ScCo2Ga (Fm-3m): calculated and measured properties

Net moment
- calculated, r2SCAN: 0 μB/atom
- measured: 0.125 μB (saturation moment per atom, at 4.2 or 5 K)